At the r²SCAN level, Cr3Ni2Rh3 (space group Immm, #71) shows an energy above the convex hull of 44 meV atom⁻¹.
At the HSE06 level, Rb3Ce3HfS8 (space group R-3m, #166) shows a computed minimum direct energy gap of 2.69 eV.